* L12 Pt3Sn (space group Pm-3m), at 7.5 GPa: MACE-MPA-0 (machine-learned potential) (remark: without LO-TO splitting) highest optical phonon frequency at Γ 180 cm⁻¹
* triclinic hafnium zirconium tin oxide Hf2ZrSnO8 (space group P1): DFT-r2SCAN V/N 12 Å^3/atom
* monoclinic Sc4GaB2N7 (space group Cm): DFT-PBE average Ga-site bond length (3 nearest neighbors) 1.879 Å
* tetragonal molybdenum tungsten oxide MoWO6 (space group P4mm), (001)-plane biaxial strain: -2.4%, cell clamped out of plane: DFT-PBE avg. NN distance rNN 1.801 Å, shortest W nearest-neighbour distance 1.754 Å, longest center-to-vertex distance in the W coordination polyhedron 1.881 Å
* rhombohedral indium gallium aluminum oxide InGa2AlO6 (space group R3), ε_[1-100] = -3%, uniaxial: DFT-PBEsol me* 0.25 m_0
* cubic PbZrO3 (space group Pm-3m), started as Pmmm: DFT-PBE formation energy -2.4 eV per atom
* hexagonal Hf3CN2 (space group P6322), +1.6% (0001) biaxial strain: DFT-PBE density of states within about 0.4 eV of the Fermi energy 0.285 states/eV per atom
* trigonal hafnium zirconium niobium nitride HfZr3Nb2N6 (space group P3m1): r2SCAN+SOC density of states within about 0.4 eV of the Fermi energy 0.363 states/eV per atom
* tetragonal barium lanthanum manganese antimonide BaLaMn2Sb4 (space group I4mm): SevenNet-0 (machine-learned potential) min. optical phonon freq. at Γ (imag. as negative) -36.59 cm⁻¹
* trigonal manganese ruthenium cobalt germanide MnRuCo2Ge2 (space group P-3m1): DFT (LDA) net magnetization 0.8 μB/atom
* cubic Y4As2Te3 (space group P-43m): DFT-r2SCAN (remark: doubtful: the gap is so narrow that the bands may be inverted) me* 0.24 m_0
* Sc3InN4 (space group C2/m): DFT-PBE reciprocal of the direction-averaged inverse hole effective mass 0.572 m_0